{"formula": "trigonal Al5GaSb2As4", "sg": "P3m1, No. 156", "xc": "r²SCAN+D3(BJ)", "remark": "doubtful: it includes the strain energy of another functional's geometry", "alloy formation enthalpy from the P3m1 parent compounds Ga3SbAs2 and Al3SbAs2 [meV atom⁻¹]": 10.39}
{"formula": "AlGa2SbAs2", "sg": "P3m1", "xc": "optB88-vdW", "remark": "doubtful: it includes the strain energy of another functional's geometry", "alloy formation enthalpy from the P3m1 parent compounds Ga3SbAs2 and Al3SbAs2 [meV atom⁻¹]": -3.223}